Computed values

Task: estimate the TASK on r2SCAN geometries result for SnO$_{2}$:Ge (P42/mnm, 3.12% of Sn sites, [Ge] = 8.6×10²⁰ cm⁻³) (periodic neutral impurities, r2SCAN lattice of the undoped host, spin-orbit coupling neglected) (remark: not checked against measurements).
Answer: ratio of doped to pristine conduction band velocity where E$_{F}$ would lie with one electron per dopant, corrected for the array's zone folding 1, conduction-band unfolding weight at the nominal Fermi energy for one electron per impurity 99 %, Ge character of the CB (at E$_{F}$ for 1 e⁻ per dopant) 2.1 % and fraction of the conduction band on the replaced host atom prior to doping, at the filling level for one electron per dopant 1.7 %

Task: estimate the TASK on r2SCAN geometries result for Nb-doped β-Ga$_{2}$O$_{3}$ (C2/m, 4.17% of Ga sites substituted, 1.6×10²¹ cm⁻³) (charge-neutral periodic doping, site bonded to 6 oxygen atoms, cell fixed to the undoped r2SCAN lattice, dopant site symmetry m, no spin-orbit interaction) (remark: not checked against measurements; dopant states pin the Fermi level, so the carrier count is an estimate).
Answer: band velocity relative to the undoped band's (corrected for the array's band folding, conduction band, at the level that 0.5 electrons per dopant would reach) 0.96, spectral weight kept by the unfolded band (conduction band, at the level that 0.5 electrons per dopant would reach) 89 %, share of the band on Nb (conduction band, at the level that 0.5 electrons per dopant would reach) 4.5 % and share of the band on the replaced atom before doping (conduction band, at the level that 0.5 electrons per dopant would reach) 2.2 %

Q: What does LAK on r2SCAN geometries give for InGaZnO4 (R3m) with Sb on 6.25% of the Zn sites (7.7×10²⁰ cm⁻³) (crystal with Ga and Zn in separate layers, periodic array of neutral dopants, at the undoped r2SCAN lattice, site symmetry m, no spin-orbit coupling) (remark: not checked against measurements)?
A: The doped-to-undoped band velocity ratio at the Fermi surface, corrected for supercell band folding is 0.87, the retained spectral weight (unfolded band, Fermi surface) is 88 %, the Sb contribution to the band at the Fermi level is 2.4 % and the site-projected band weight at the Fermi surface (replaced atom, before doping) is 0.5 %.

Task: estimate the r2SCAN result for Sb-doped 3C-SiC (F-43m, 4.5×10²⁰ cm⁻³, 0.926% of C sites substituted) (periodic neutral impurities, r2SCAN lattice of the undoped host, spin-orbit coupling neglected) (remark: not checked against measurements).
Answer: doped-to-undoped band velocity ratio at the Fermi surface, corrected for supercell band folding 1, retained spectral weight (unfolded band, Fermi surface) 82 %, Sb contribution to the band at the Fermi level 2.7 % and site-projected band weight at the Fermi surface (replaced atom, before doping) 0.3 %

Task: estimate the LAK on r2SCAN geometries result for crystalline InGaZnO$_{4}$ (R3m) at a substitutional Sn doping level of 1.4×10²¹/cm³ (In-site fraction 11.1%) (ordered uncharged dopants in a crystal with separate gallium and zinc layers, r2SCAN-optimized lattice of the undoped material, spin-orbit effects ignored) (remark: not checked against measurements).
Answer: doped-to-undoped band velocity ratio at the Fermi surface, corrected for supercell band folding 0.99, retained spectral weight (unfolded band, Fermi surface) 98 %, Sn contribution to the band at the Fermi level 4.5 % and site-projected band weight at the Fermi surface (replaced atom, before doping) 2.9 %

Q: What does r2SCAN give for GaN (P63mc) with Si on 2.78% of the N sites (1.2×10²¹ cm⁻³) (periodic array of neutral dopants, at the undoped r2SCAN lattice, no spin-orbit coupling) (remark: not checked against measurements)?
A: The band velocity relative to the undoped band's (corrected for the array's band folding, valence band, at the level that one hole per dopant would reach) is 0.96, the fraction of spectral weight preserved in the unfolded valence band at the energy that one hole per impurity atom would reach is 68 %, the share of the band on Si (valence band, at the level that one hole per dopant would reach) is 0.3 % and the share of the band on the replaced atom before doping (valence band, at the level that one hole per dopant would reach) is 2.1 %.

Task: estimate the LAK on r2SCAN geometries result for GaAs (space group F-43m) doped with 3.4×10²⁰ cm⁻³ Be occupying 1.56% of the Ga sublattice (periodic neutral impurities, r2SCAN lattice of the undoped host, spin-orbit coupling neglected) (remark: not checked against measurements).
Answer: doped-to-undoped band velocity ratio at the Fermi surface, corrected for supercell band folding 0.99, retained spectral weight (unfolded band, Fermi surface) 99 %, Be contribution to the band at the Fermi level 0.4 % and site-projected band weight at the Fermi surface (replaced atom, before doping) 0.4 %

Q: What does TASK on r2SCAN geometries give for 3.0×10²¹ cm⁻³ Ga-doped SiC (polytype 4H, P63mc, Si-site dopant fraction 6.25%) (neutral dopant in a periodic supercell, hexagonal site with 4 C neighbors, undoped r2SCAN lattice parameters, 3m site symmetry, without SOC) (remark: not checked against measurements; another form is close in energy, and other methods may prefer it; its carriers are neither clearly free nor bound)?
A: The band velocity relative to the undoped band's (corrected for the array's band folding, valence band, at the level that one hole per dopant would reach) is 0.88, the fraction of spectral weight preserved in the unfolded valence band at the energy that one hole per impurity atom would reach is 59 %, the share of the band on Ga (valence band, at the level that one hole per dopant would reach) is 13 % and the share of the band on the replaced atom before doping (valence band, at the level that one hole per dopant would reach) is 1.7 %.